Simulation summary

When the Nb–Lu complex (Nb_Hf–Lu_Hf) in monoclinic HfO2 (P2_1/c, No. 14) (charge -1, spin 1/2, about C1 symmetry, nucleus: Lu with 7 O at 2.15 to 2.34 Å, part of the defect, 3.29 Å from the atom with the most spin) is calculated with HSE06 (remark: the isotropic part lacks core polarization), the isotropic ¹⁷⁵Lu hyperfine coupling a is 15.8 MHz and the axial ¹⁷⁵Lu hyperfine coupling b (A∥ = a + 2b) is 0.76 MHz.